Calculated properties

TiIn (P4/mmm) / GAM / lowest optical phonon frequency at Γ (imaginary shown as negative): 190.8 cm-1